Calculated properties

C4H4O2N2 (P-1, triclinic) was studied in r2SCAN+rVV10, where its hole effective mass mh* at 14° from [001] equals 4.9 m₀, its effective mass of holes at 3° to the ac-plane normal equals 6.2 m₀ and its hole effective mass at 19° from the a* axis equals 27 m₀.

Within r²SCAN, Cs2Li14Pb3O14 (Immm) is found to have an a-axis hole effective mass of 1.9 m₀, a mh* along b of 6.0 m₀ and an effective mass of holes in the c direction of 11 m₀.

Within r²SCAN, LiPuO2 (P2_1/c, monoclinic) is found to have a hole effective mass mh* at 18° from [001] of 14 m₀.

Within r2SCAN+rVV10, YCmSe3 (Cmcm, orthorhombic) is found to have an effective mass of holes in the c direction of 0.28 m₀, a mh* along b of 1.3 m₀ and an a-axis hole effective mass of 1.4 m₀.

Within r2SCAN+rVV10, K2NpPu2S6 (C2/m) is found to have a mh* along b of 31 m₀ and an a-axis hole effective mass of 33 m₀.

K2Mg2SeS2 (C2/m, monoclinic) was studied in r2SCAN+rVV10, where its mh* along b equals 0.43 m₀, its hole mass 27° off [101] equals 17 m₀ and its hole mass 8° off [10−1] equals 39 m₀.

Within r2SCAN+U, Pb2V3O9 (Cc, monoclinic) is found to have a mh* along b of 19 m₀, a mh at 14° to [100] of 20 m₀ and an effective mass of holes at 14° to the ab-plane normal of 28 m₀.

colquiriite LiCaAlF6 was studied in r²SCAN, where its mh (∥ ab) equals 33 m₀ and its effective mass of holes in the c direction equals 15 m₀.

ordered Mg0.5Cd0.5Se (Pmn2_1, orthorhombic) was studied in r2SCAN+rVV10, where its a-axis hole effective mass equals 0.28 m₀ and its effective mass of holes in the c direction equals 1.9 m₀.

C14H14O2S2 (P-1, triclinic) was studied in r2SCAN+rVV10, where its hole mass 23° off [111] equals 1.7 m₀, its hole mass 23° off [1−1−1] equals 6.1 m₀ and its hole effective mass mh* at 19° from [001] equals 11 m₀.

Within r²SCAN, SrMgZn2O4 (I-42m, tetragonal) is found to have a mh (∥ ab) of 1.9 m₀ and an effective mass of holes in the c direction of 4.7 m₀.

Within r²SCAN, Na3Cu3As2 (R-3m) is found to have a mh (∥ ab) of 0.51 m₀ and an effective mass of holes in the c direction of 1.7 m₀.

Within r²SCAN, K3Sr2IrO6 (C2/m, monoclinic) is found to have a mh* along b of 11 m₀ and a hole effective mass at 13° from the a* axis of 18 m₀.

Within r²SCAN, Sr2AgF8 (Immm, orthorhombic) is found to have a mh* along b of 10 m₀.

PbCd2Ni2O6 (C2/m, monoclinic) was studied in r2SCAN+U, where its hole effective mass along [101] equals 1.1 m₀ and its mh* along b equals 6.6 m₀.

Rb2Cu(CO3)2 (C2/m, monoclinic) was studied in r²SCAN, where its mh* along b equals 1.3 m₀.